Rb2YScSe4 (P2/m, monoclinic), -1.2% uniaxial strain along [001] / AM05 / strain energy 0.821 meV/atom / applied uniaxial stress (σ > 0 for tension) -0.761 GPa